Computed values

According to optB88-vdW, trigonal Y2H2ClI3 [P3m1] has a computed bandgap energy of 3.13 eV.
According to HSE06, HfNiCuAl [P-3m1] has a computed bandgap energy of 0.00 eV.
At the r2SCAN0 level, orthorhombic MnWO4 [Cmcm] (remark: not the ground state) shows a computed bandgap energy of 4.93 eV.
At the DD-PBE0 level, tetragonal ordered Sr0.5Ca0.5F2 [P4/nmm] (superlattice with 4/4 periodicity) shows a computed bandgap energy of 12.15 eV.
According to LDA (VWN), a 2D sheet of SnAt2 has a computed bandgap energy of 1.46 eV.
According to DD-RSH-CAM, trigonal Mg2CaSe3 [P-3m1] has a computed bandgap energy of 3.49 eV.
According to HSE06, 2H-GaCuO2 [P63/mmc] has a computed bandgap energy of 2.42 eV. When GaCuO2 (phase not stated) is measured, the optical gap is 3.6 eV (direct absorption edge, at F and L points).
At the B3LYP level, BaSrTi2O6 [Pmm2] (1 + 1 superlattice) shows a computed bandgap energy of 3.77 eV. When Ba0.5Sr0.5TiO3 (alloy, Pm-3m) is measured, the optical gap is 3.96 eV (film).
According to AM05, trigonal ordered BaAl0.5Ga0.5SnH [P3m1] (superlattice with 1/1 periodicity) has a computed bandgap energy of 0.43 eV.
At the HSEsol level, monoclinic TlLiCl4 [C2/m] shows a computed bandgap energy of 3.00 eV.
At the HSE06 level, trigonal Al2PdNiMg4 [P-3m1] (superlattice with 2/2 periodicity) shows a computed bandgap energy of 0.00 eV.
At the LDA level, orthorhombic ordered ReSTe0.5Se0.5 [Imm2] (superlattice with 1/1 periodicity) shows a computed bandgap energy of 0.00 eV.
At the HISS level, monoclinic TaHfTi2C2N2 [Cm] (superlattice with 1/1 periodicity) shows a computed bandgap energy of 0.00 eV.
At the HSE06 level, monoclinic MoVHf8 [P2/m] (superlattice with 1/1 periodicity) shows a computed bandgap energy of 0.00 eV.
According to LDA, YLuAg2Te4 [P-3m1] (1 + 1 superlattice) has a computed bandgap energy of 0.50 eV.
According to r2SCAN, rhombohedral ordered AgAl0.5Ga0.5O2 [R-3m] (superlattice with 1/1 periodicity) has a computed bandgap energy of 1.45 eV.
At the PBEsol level, CoNiSi2 [P21/m] (1 + 1 superlattice) shows a computed bandgap energy of 0.00 eV.
According to LDA, cubic SnAuPd2 [Fm-3m] has a computed bandgap energy of 0.00 eV.
At the PBEsol+DMFT level, MoPt2-type Pt2V [Immm] shows a computed bandgap energy of 0.00 eV.
At the r2SCANh level, Sc2AlGaN4 [Pm] (2 + 2 superlattice) shows a computed bandgap energy of 3.78 eV.
According to HSE06, tetragonal CoSiGe [P4/mbm] (superlattice with 1/1 periodicity) has a computed bandgap energy of 0.00 eV.
According to SCAN, FeIr3 [Pm-3m] (remark: not the ground state; doubtful) has a computed bandgap energy of 0.00 eV.
At the HSE06 level, PbFCl-type NdSeF shows a computed bandgap energy of 1.65 eV.
At the r2SCAN level, tetragonal RhRuHf2 [P4/mmm] (superlattice with 2/2 periodicity) shows a computed bandgap energy of 0.00 eV.
According to HSE06, cubic Ag4FeHf [F-43m] has a computed bandgap energy of 0.00 eV.
At the HSE06 level, tetragonal ordered Cd0.5Hg0.5Se [P-4m2] (superlattice with 2/2 periodicity) shows a computed bandgap energy of 0.31 eV.
According to WC, rhombohedral ordered Mo0.5W0.5B2 [R3m] (superlattice with 1/1 periodicity) has a computed bandgap energy of 0.00 eV.
According to HSE06, SiGeS4 [Pc] (2 + 2 superlattice) has a computed bandgap energy of 3.94 eV.
According to rMS-RPBEl, orthorhombic Sn2Pd5Ag5 [Pmmm] (superlattice with 1/1 periodicity) has a computed bandgap energy of 0.00 eV.
At the revM06 level, CaBi2O4 [C2/m] shows a computed bandgap energy of 4.24 eV.
At the HSEsol level, triclinic ordered RuPSe0.5S0.5 [P-1] (superlattice with 4/4 periodicity) shows a computed bandgap energy of 1.06 eV.
According to LAK, tetragonal YLiMg2 [P4/mmm] (superlattice with 2/2 periodicity) has a computed bandgap energy of 0.00 eV.